DFT results

- MgGaAlSe₂Te₂ [C2, No. 5]: revM06 volume 28.8 Å³ per atom